First-principles data

Task: estimate the r2SCAN with half a core hole result for an O atom (neighbours Ga at 1.82 Å (which has 4 O), Ga at 1.87 Å (5 O), In at 2.17 Å (6 O)) in InGaZnO4 quenched into the amorphous state at 270 K ps⁻¹ (defect-free, quenched sample 2, rearranged to a lower form, 1 eV broadening, energy scale calibrated to ZnO's measured peak) (remark: such values missed their lab check; a learned potential made the glass).
Answer: O K-edge absorption onset at a cross section of 0.25 Mb 532.57 eV, O K-edge XAS centroid (528–548 eV) 538.84 eV, O K-edge NEXAFS peak position (1st of 2) 536.9 eV and O K-edge absorption peak energy (2nd of 2 peaks) 542.7 eV